{"formula": "Sr2PtZnN", "sg": "P21/m", "xc": "r2SCAN", "Fermi-level DOS projected onto Sr 4d orbitals (per eV per Sr atom)": 0.31, "Fermi-level DOS projected onto Pt 5d orbitals (per eV per Pt atom)": 0.12, "Fermi-level DOS projected onto Zn 3d orbitals (per eV per Zn atom)": 0.024, "Fermi-level DOS projected onto N 2p orbitals (per eV per N atom)": 0.30}
{"formula": "Y2MnPt3Ge4", "sg": "P-4m2", "xc": "r2SCAN", "Fermi-level DOS projected onto Y 4d orbitals (per eV per Y atom)": 0.35, "Fermi-level DOS projected onto Mn 3d orbitals (per eV per Mn atom)": 0.27, "Fermi-level DOS projected onto Pt 5d orbitals (per eV per Pt atom)": 0.17, "Fermi-level DOS projected onto Ge 4s orbitals (per eV per Ge atom)": 0.033, "Fermi-level DOS projected onto Ge 4p orbitals (per eV per Ge atom)": 0.24}
{"formula": "La4CoGa12", "sg": "Im-3m", "xc": "r2SCAN", "Fermi-level DOS projected onto La 5d orbitals (per eV per La atom)": 0.38, "Fermi-level DOS projected onto La 4f orbitals (per eV per La atom)": 0.098, "Fermi-level DOS projected onto Co 3d orbitals (per eV per Co atom)": 1.37, "Fermi-level DOS projected onto Ga 4s orbitals (per eV per Ga atom)": 0.057, "Fermi-level DOS projected onto Ga 4p orbitals (per eV per Ga atom)": 0.23}
{"formula": "VRh6Ge", "sg": "P4/mmm", "xc": "r2SCAN", "Fermi-level DOS projected onto V 3d orbitals (per eV per V atom)": 0.79, "Fermi-level DOS projected onto Rh 4d orbitals (per eV per Rh atom)": 0.54, "Fermi-level DOS projected onto Ge 4s orbitals (per eV per Ge atom)": 0.040, "Fermi-level DOS projected onto Ge 4p orbitals (per eV per Ge atom)": 0.17}
{"formula": "Pd8PtAs2", "sg": "C2/m", "xc": "r2SCAN", "Fermi-level DOS projected onto Pd 4d orbitals (per eV per Pd atom)": 0.45, "Fermi-level DOS projected onto Pt 5d orbitals (per eV per Pt atom)": 1.22, "Fermi-level DOS projected onto As 4s orbitals (per eV per As atom)": 0.13, "Fermi-level DOS projected onto As 4p orbitals (per eV per As atom)": 0.40}
{"formula": "Na5Co2S5", "sg": "I4mm", "xc": "r2SCAN", "Fermi-level DOS projected onto Co 3d orbitals (per eV per Co atom)": 0.75, "Fermi-level DOS projected onto S 3p orbitals (per eV per S atom)": 0.15}
{"formula": "ZnMnZrS4", "sg": "Imma", "xc": "r2SCAN", "Fermi-level DOS projected onto Zn 3d orbitals (per eV per Zn atom)": 0.002, "Fermi-level DOS projected onto Mn 3d orbitals (per eV per Mn atom)": 0.10, "Fermi-level DOS projected onto Zr 4d orbitals (per eV per Zr atom)": 0.12, "Fermi-level DOS projected onto S 3p orbitals (per eV per S atom)": 0.043}
{"formula": "LiGdCu2P2", "sg": "P-3m1", "xc": "r2SCAN", "Fermi-level DOS projected onto Gd 5d orbitals (per eV per Gd atom)": 0.091, "Fermi-level DOS projected onto Gd 4f orbitals (per eV per Gd atom)": 0.006, "Fermi-level DOS projected onto Cu 3d orbitals (per eV per Cu atom)": 0.024, "Fermi-level DOS projected onto P 3p orbitals (per eV per P atom)": 0.056}